r2SCAN predicts that Al on Ga's site near the interface of amorphous Al2O3 on β-Ga2O3(-201) (7.0 Å into β-Ga<sub>2</sub>O<sub>3</sub> from interface 1) (remark: one site in one model; shallow levels aren't counted) has a stable charge across the gap of β-Ga2O3 of 0.00 e.